Calculated properties

r²SCAN predicts that WNi in P4/mmm (-0.8% biaxial strain in the (001) plane) (remark: without LO-TO splitting) has a highest phonon wavenumber at q = 0 (without LO–TO splitting) of 231 cm^-1.